Calculated properties

Q: What does DFT (r2SCAN) give for ThAu2Al2 [P4/nmm, No. 129]?
A: The principal EFG component Vzz at the Th site is 14.7 ×10²¹ V/m², the asymmetry parameter η of the Th EFG tensor is 0.00, the magnitude of the Th quadrupole coupling constant is 1109 MHz and the highest NQR transition frequency for Th is 333 MHz.

Task: estimate the DFT (r2SCAN) result for NbPd9Au2 [P4/mmm].
Answer: ε2 at 3 eV excluding the intraband (Drude) term 16 and ε2 at 5 eV excluding the intraband (Drude) term 5.8

Q: What does DFT (r2SCAN) give for BaAlGe3 [Fmm2, No. 42]?
A: The PDOS(EF) of barium 5d orbitals per eV per atom of Ba is 0.20, the PDOS(EF) of aluminum 3p orbitals per eV per atom of Al is 0.13, the PDOS(EF) of germanium 4s orbitals per eV per atom of Ge is 0.058 and the PDOS(EF) of germanium 4p orbitals per eV per atom of Ge is 0.30.

Q: What does DFT (r2SCAN) give for Ti6Zn5Ga [Cmmm, No. 65]?
A: The ħω_p is 2.31 eV, the √⟨v_F²⟩ is 2.21 ×10⁵ m/s, the electrical resistivity times electron MFP is 21.5 ×10⁻¹⁶ Ω m², the lowest plasma frequency ωp is 2.25 eV, the highest plasma frequency ωp in any direction is 2.36 eV and the ρ0λ along the best axis is 20.8 ×10⁻¹⁶ Ω m².